## wurtzite OZn, Fe interstitial (Fe_i), net charge: +2, number of unpaired electrons: 4
DFT-PBEsol results
nearest-neighbor Fe–O distance: 1.85 Å
distance from Fe to each of its 2nd to 3rd closest O neighbors: 2.22 Å
4th to 5th shortest Fe–O interatomic distance: 2.24 Å
nearest-neighbor Fe–Zn distance: 2.42 Å
distance from Fe to each of its 2nd to 3rd closest Zn neighbors: 2.57 Å